Simulation summary

1. Si-site La near the a-La2O3/a-SiO2 interface, d = 6.1 Å from interface 1 into a-SiO2, local coordination 4 × O: HISS (remark: one site in one model; shallow levels aren't counted) most stable charge state over the full E_F range of the a-La2O3 bandgap -1 e